Simulation summary

r²SCAN+rVV10 gives the etch step (*O)3Si(OH) + HF(g) + HF(g) → (*O)2SiF(OH) + *OH + HF(g) (HF breaking the Si-O back bond, with a second HF as the proton's relay) on amorphous SiO₂ with a surface OH concentration of 4.1 × 10¹⁴ cm⁻² (Si site with initial Si–O bond lengths of 1.60, 1.63, 1.64 and 1.64 Å, cell area 1.45 nm²) (remark: not checked against measurements; a better way to the gas may need less; one patch of a glass that a learned potential made; one site of one small amorphous model; the surface is metastable, as it has a lower form) a desorption energy (E_des) of the gas-phase product of 0.26 eV.